Computed values

BiRhBr6 in C2, sheet, 3 layers; HISS; CBM depth below vacuum 4.50 eV
orthorhombic SrCuCo2F8 (strontium copper cobalt fluoride) in Cmmm, no. 65; r²SCAN; atomic volume 13.4 Å^3/atom
trigonal SrZn2F6 (strontium zinc fluoride) in P-31m, no. 162, V_Zn^×, supercell size: 27 atoms, reference: pure elements; mBEEF (remark: doubtful: it includes the strain energy of another functional's geometry); formation enthalpy 8.70 eV
orthorhombic In4GaAl2P7 (indium gallium aluminum phosphide) in Imm2, no. 44, V_Al^× (site 1 of 2), 28-atom supercell; HSE06; average displacement of first-nearest-neighbor atoms away from the defect site -0.329 Å; largest displacement magnitude among host-lattice atoms 1.281 Å
tetragonal La-Au compound LaAu4 in I4/mmm, no. 139; optB86b-vdW; DOS within ~0.2 eV of EF 0.357 states/eV per atom
rhombohedral Ga3InN2Sb2 in R3m, no. 160, (11-20) surface plane, 9.5 Å thick; r²SCAN+D4; surface energy γ 0.05 J m-2
tetragonal Ga2GeBi in I-42d, no. 122, (110) surface plane, 10.6 Å thick; HSE06 (remark: doubtful: it includes the strain energy of another functional's geometry); surface energy γ 0.42 J m-2
rhombohedral ZrHf4C4N in R3m, no. 160, Ti_Zr, 1 out of 4; r²SCAN; cell length a 3.268 Å; unit-cell parameter c 39.96 Å; doped-site bond distance d_avg, averaged over the 6 nearest neighbours 2.269 Å; change in average atomic volume -0.980 %
rhombohedral ScZnGaO4 (scandium zinc gallium oxide) in R3m, no. 160, N_O (next to 3 Sc and 1 Zn), 1 out of 16; r²SCAN; net μ_spin per cell 1 Bohr magnetons; largest single-site spin moment (m_max) 0.514 Bohr magnetons
Sn3SiGe4 in Pmm2, Sb substituting for Sn (next to 2 Ge and 2 Sn), 1 in 12; PBEsol; DOS within ~0.4 eV of EF 0.189 states/eV per atom
pyrite-type SiN2, Sb_Si, 1 out of 8; DD-PBE0; calculated max. energy gap near EF 3.071 eV; calculated energy gap between occupied and unoccupied states 1.070 eV; net μ_spin per cell 1 Bohr magnetons; largest single-site spin moment (m_max) 0.294 Bohr magnetons
cubic Mn-Zn-Ga compound Mn2ZnGa in Fm-3m, no. 225, (110) surface plane, 8.3 Å thick; r²SCAN; DOS within ~0.2 eV of EF 0.456 states/eV per atom; largest single-site spin moment (m_max) 4.127 Bohr magnetons
monoclinic TlSbF6 in C2/m, no. 12, (100) surface plane, 15.3 Å thick; HSE12s; calculated bandgap 5.40 eV
cubic InTe (indium telluride) in Fm-3m, no. 225; r²SCAN-L (remark: doubtful: the k-mesh, or the interpolation on it, may be too coarse); DOS within ~0.4 eV of EF 0.473 states/eV per atom
hexagonal ZrFe6P4 (zirconium iron phosphide) in P-6m2, no. 187, P_Fe^× (11-fold site), supercell size: 33 atoms, reference: pure elements; HSE06 (remark: doubtful: it includes the strain energy of another functional's geometry); formation enthalpy 1.26 eV
BaRhIrSn2 in P4/nmm; PBEsol; DOS within ~0.2 eV of EF 0.739 states/eV per atom; Voigt–Reuss–Hill shear modulus 24.11 GPa; aggregate Young's modulus Y (VRH) 67.08 GPa; elastic stiffness constant C11 129.9 GPa; elastic stiffness constant C12 79.97 GPa; elastic stiffness constant C13 93.15 GPa
Hf2NbMo3 in R-3m, neutral Nb-on-Mo antisite, 24-atom cell, from the pure elements; MACE-MPA-0 (machine-learned potential); formation enthalpy 0.33 eV
scheelite-type ScLiF4, (001) surface plane, 10.0 Å thick; PBEsol; CBM depth below vacuum 3.07 eV
MgZnC2N4 in P2/m; PBEsol (remark: doubtful); harmonic mean of the directional hole effective masses 0.774 m_e
Y2SiS in I41/amd; r²SCAN+SOC; atomic volume 23.3 Å^3/atom
tetragonal MgAl2Se4 (magnesium aluminum selenide) in I-42m, no. 121, P_Se, 1 out of 20; PBE0 (remark: doubtful); calculated max. energy gap near EF 2.487 eV
tetragonal TaMo2CrN2 (tantalum molybdenum chromium nitride) in P4mm, no. 99, V_N^× (next to 4 Cr, 1 Mo and 1 Ta), supercell size: 24 atoms, reference: pure elements; r²SCAN (remark: doubtful); formation enthalpy 2.50 eV
CsMgBr3 in P63/mmc, neutral Br interstitial, 30-atom cell, from the pure elements; SevenNet-l3i5 (machine-learned potential); formation enthalpy 0.88 eV
orthorhombic OsOCl2 in Immm, no. 71, two-dimensional crystal, N = 3 layers; rev-vdW-DF2; DOS within ~0.2 eV of EF 0.223 states/eV per atom